Formula, Space group, Functional, Remark, Result, measured
AgLi2Sb, "Fm-3m, #225", DFT-PBEsol, doubtful: the cell's symmetry or starting geometry may have kept it from a lower structure, length of lattice vector a 6.462 angstrom; ρ_calc 5.995 g cm⁻³; average distance from each atom to its closest neighbor 2.798 angstrom; mean interatomic distance between antimony and its 8 nearest neighbouring atoms 2.798 angstrom, -
YNbO4, "I-4m2, #119", DFT-PBE, -, length of lattice vector a 4.023 angstrom; unit-cell edge length c 11.08 angstrom; ρ_calc 4.554 g cm⁻³; average distance from each atom to its closest neighbor 2.024 angstrom; mean interatomic distance between niobium and its 6 nearest neighbouring atoms 2.011 angstrom, YNbO4 (C2/c): density 5.52 g/cm³
WB4, Immm, DFT-PBEsol, -, length of lattice vector a 2.957 angstrom; lattice constant b 4.952 angstrom; unit-cell edge length c 5.773 angstrom; ρ_calc 8.921 g cm⁻³; average distance from each atom to its closest neighbor 1.872 angstrom; mean interatomic distance between tungsten and its 12 nearest neighbouring atoms 2.275 angstrom, WB4 (P63/mmc): density 10.158 g/cm³
TaPbS2, "P6_3/mmc, #194", DFT-PBEsol, -, length of lattice vector a 3.321 angstrom; unit-cell edge length c 17.75 angstrom; ρ_calc 8.859 g cm⁻³; average distance from each atom to its closest neighbor 2.569 angstrom; mean interatomic distance between tantalum and its 6 nearest neighbouring atoms 2.461 angstrom, a = 3.3 Å (hexagonal)